First-principles data

A nearest-neighbor Bi_Si–Si_i pair in diamond cubic Si (charge -1) was studied in r2SCAN meta-GGA (remark: such values missed their lab check; one k-point can split like atoms by about 0.3 eV; the frozen core may make Si's shifts 10 to 20% too large), where its initial-state Si 2p BE shift vs. pristine bulk (one atom, 1.8 Å from defect center) equals -0.54 eV, its initial-state Si 2p BE shift vs. pristine bulk (one atom at 2.2 Å from the defect center, lower-valued of 2 distinct environments there) equals -0.55 eV, its initial-state Si 2p core-level binding energy shift relative to the pristine crystal for an atom 2.2 Å from the defect center (higher value of 2 inequivalent site types at that distance) equals -0.34 eV, its initial-state Si 2p BE shift vs. the perfect crystal (avg. of 2 atoms, 2.9 Å from defect center) equals -0.01 eV, its initial-state Si 2p BE shift vs. the perfect crystal (avg. of 2 atoms, 3.3 Å from defect center) equals -0.30 eV and its initial-state Si 2p BE shift vs. pristine bulk (one atom, 3.7 Å from defect center) equals -0.39 eV.